Calculated properties

(11-20) BiNaS2 surface [#166], d_slab = 6.0 Å | PBEsol | surface energy 0.7 J/m²
(110) Fe2NiPt surface [#47], d_slab = 8.5 Å | PBEsol | surface energy 2.2 J/m²
Mg3Zn2O5 [C2/m], (100) surface, 4.3 Å film | rigid-ion Morse (force field) | surface energy 2.9 J/m²
(101) BaMn2P2 surface [#139], d_slab = 7.2 Å | PET-OMat-S (machine-learned potential) | surface energy 1.1 J/m²
(110) As2FeKMn surface [#67], d_slab = 4.9 Å | LDA (remark: doubtful: it includes the strain energy of another functional's geometry) | surface energy 1.3 J/m²
(100) Al2BiLaO6 surface [#121], d_slab = 8.1 Å | LDA (remark: doubtful: it includes the strain energy of another functional's geometry) | surface energy 1.5 J/m²
Pb4SnSe5 [R-3m], (11-20) surface, 4.4 Å film | PET-OMAD-S (machine-learned potential) | surface energy 0.3 J/m²
(100) Fe3Ni2 surface [#12], d_slab = 5.7 Å | PBEsol | surface energy 2.5 J/m²
(110) L10 FePt surface, d_slab = 5.7 Å | SevenNet-0 (machine-learned potential) | surface energy 1.8 J/m²
(11-20) AgCo surface [#187], d_slab = 6.7 Å | PBEsol | surface energy 1.3 J/m²
(110) B1 CdSe surface, d_slab = 9.9 Å | PBEsol | surface energy 0.6 J/m²
(010) O2Ti-II surface [#60], d_slab = 8.2 Å | PBE (remark: doubtful: it includes the strain energy of another functional's geometry) | surface energy 0.8 J/m² [measured: O2Ti (rutile, P42/mnm): mean surface energy = 2.2 J/m² (calorimetry)]
(11-20) CuPt-ordered InP0.5As0.5 surface, d_slab = 8.4 Å | PBEsol | surface energy 0.6 J/m²
(001) C3HfTa2 surface [#139], d_slab = 6.7 Å | PBEsol | surface energy 1.9 J/m²
PdPb2 [I4/mcm], (101) surface, 6.8 Å film | LDA (remark: doubtful: it includes the strain energy of another functional's geometry) | surface energy 0.8 J/m²
(100) AsIn3P2 surface [#119], d_slab = 8.5 Å | MACE-MPA-0 (machine-learned potential) | surface energy 0.5 J/m²
(110) Si4TaTi surface [#22], d_slab = 8.3 Å | PBEsol | surface energy 2.7 J/m²
(11-20) NOTi2 surface [#166], d_slab = 7.5 Å | PBE (remark: doubtful: it includes the strain energy of another functional's geometry) | surface energy 2.3 J/m²
(110) PdSn4 surface [#68], d_slab = 8.6 Å | PBEsol (remark: doubtful: it includes the strain energy of another functional's geometry) | surface energy 0.6 J/m²
(11-20) wurtzite GaSb surface, d_slab = 10.7 Å | r2SCAN | surface energy 0.5 J/m²
W2MoSi6 [C222], (001) surface, 6.6 Å film | SevenNet-l3i5 (machine-learned potential) | surface energy 1.4 J/m²
Cd3Se2S [Imm2], (100) surface, 4.3 Å film | PBE | surface energy 0.2 J/m²
(11-20) LaO3Y surface [#164], d_slab = 3.8 Å | PET-OMAD-S (machine-learned potential) | surface energy 0.9 J/m²
Ba2AgSb [Fm-3m], (110) surface, 5.9 Å film | PBE+D3(BJ) | surface energy 0.7 J/m²